{"compound": "Si(CH3)2(OC(CH3)(CHC(CH3)(O))) adsorbed on Pt(111)", "method": "rev-vdW-DF2", "shortest adsorbate-to-substrate O–Pt bond distance [Å]": 2.19, "shortest adsorbate-to-substrate C–Pt bond distance [Å]": 2.12, "shortest adsorbate-to-substrate Si–Pt bond distance [Å]": 2.33, "longest intra-adsorbate C-C bond length [Å]": 1.53, "longest C-O bond length in the adsorbate [Å]": 1.40, "intramolecular O–Si bond length of the adsorbed species [Å]": 1.70}